Calculated properties

| crystal | case | theory | remark | result |
|---|---|---|---|---|
| low-cristobalite SiO₂(101) with 4.9 single silanol groups per square nanometre | reaction O-Fe(acac)2* + H2O → O-Fe(OH)(acac)* + Hacac (co-reactant's ligand exchange; following O-H* + Fe(acac)3 → O-Fe(acac)2* + Hacac; the grafted Fe is bonded to one O of the surface), 1.63 nm² slab cell | HSE06-D3(BJ)//r2SCAN+rVV10 | not checked against measurements | reactant adsorption energy (negative if bound) -0.79 eV; reaction energy ΔE, separated reactants → separated products 0.75 eV; product-complex energy relative to the separated reactants (products adsorbed, not yet desorbed) 0.12 eV; energy needed to release the adsorbed product into the gas phase 0.63 eV |
| H-passivated diamond(110) | reaction Cl(g) + H* → HCl(g) (abstraction by a radical) at a surface C atom, 1.07 nm² slab cell | rev-vdW-DF2//r2SCAN+rVV10 | not checked against measurements; the surface has already gained unpaired spins | reactant adsorption energy (negative if bound) -1.38 eV |
| Ge(111) with one H on each top Ge atom | etch step (*Ge)3GeCl + H2O(g) → (*Ge)2GeCl(OH) + *GeH (H2O breaking the Ge-Ge back bond), lateral cell area of 1.25 nm² | rev-vdW-DF2//r2SCAN+rVV10 | not checked against measurements | reactant adsorption energy before reaction (negative means binding) -0.20 eV; ΔE from the separated reactants to the product 0.83 eV |
| TiN(111) with Ti termination, clean | etch step HF(g) → F (on 3 Ti) + H (on 3 Ti) (HF breaking its H-F bond), lateral cell area of 0.93 nm² | rev-vdW-DF2//r2SCAN+rVV10 | not checked against measurements; its electronic state is in doubt; r2SCAN+rVV10's magnetism here may be an artefact | reactant adsorption energy before reaction (negative means binding) -0.47 eV; ΔE from the separated reactants to the product -3.62 eV |
| bare bixbyite Y₂O₃(111) slab | etch step CH3F(g) → CH3 (on 1 O) + F (on 3 Y) (CH3F breaking its C-F bond), periodic slab with a lateral area of 1.94 nm² | HSE06-D3(BJ)//r2SCAN+rVV10 | not checked against measurements | E_ads of the reactant (negative if bound) -0.71 eV; reaction energy ΔE_r (product relative to isolated reactants) -2.93 eV |
| hydrogen-passivated silicon (110) surface outside the reaction site | reaction SiH4(g) → SiH3* + H* (dissociative adsorption) at two top atoms that face each other across a trough (bare Si and bare Si), 1.25 nm² slab cell | r2SCAN+rVV10 | not checked against measurements | reactant adsorption energy (negative if bound) -0.18 eV; ΔE_rxn from the separated reactants to the product -2.36 eV |
| clean (10-10)-oriented β-Si₃N₄ surface | etch step COF2(g) → COF (on 1 N) + F (on 1 Si) (COF2 breaking its C-F bond), periodic slab with a lateral area of 1.32 nm² | HSE06-D3(BJ)//r2SCAN+rVV10 | not checked against measurements | E_ads of the reactant (negative if bound) -0.95 eV; reaction energy ΔE_r (product relative to isolated reactants) -1.89 eV |
| W(110), with half a layer of O in threefold hollows (2×1) | reaction InMe3 → InMe2* + Me* (dissociative adsorption), 1.13 nm² cell | r2SCAN+rVV10 | not checked against measurements | reactant adsorption energy (negative if bound) -0.90 eV; ΔE_rxn from the separated reactants to the product -1.89 eV; best-site reaction energy, separated reactants to product (best of the sites found) -2.30 eV |
| amorphous Al₂O₃ with 7.2 × 10¹⁴ F atoms/cm² | etch step HF(g) → F (on 1 Al) + H (on 1 O), with the surface's O-Al and O-Al parted (HF splitting its H-F bond, starting over Al and O), periodic slab with a lateral area of 1.11 nm² | HSE06-D3(BJ)//r2SCAN+rVV10 | not checked against measurements; one patch of a glass that a learned potential made; the surface is metastable, as it has a lower form | E_ads of the reactant (negative if bound) -0.90 eV; reaction energy ΔE_r (product relative to isolated reactants) -1.28 eV |
| clean AlN(000-1)-2×2 with Al adatoms | reaction AsH3(g) → AsH2* + H* (dissociative adsorption; AsH2 goes to the Al adatom and H to the N rest atom) at an adatom and the nearest rest atom (bare Al and bare N), 1.00 nm² cell | RPBE//r2SCAN+rVV10 | not checked against measurements | reactant adsorption energy (negative if bound) -0.53 eV; ΔE_rxn from the separated reactants to the product -2.74 eV |